DFT results

rVV10 gives PbSnS2 [Cm] a maximum zone-centre phonon frequency ω_max of the modelled cell of 232.9 cm⁻¹.